We ran r²SCAN+rVV10 on the reaction Te-O + HF → Te-F + H-O of one molecule with one Te-O bond in a-TeO2 (in the product structure for one 2.13 Å bond of the attacked TeO4 unit, selected for low transition-state energy, the leaving O bridging 2 Te at an angle of 112°) (remark: a learned potential made the glass; the molecule splits at another bond first) and found that its r(Te_attacked–O_leaving) is 3.24 Å, its internuclear distance r between the attacked tellurium and the fluorine of the attacking molecule is 2.19 Å, its distance between the F of the molecule and the transferred H is 1.69 Å and its leaving O–transferred H separation is 0.99 Å.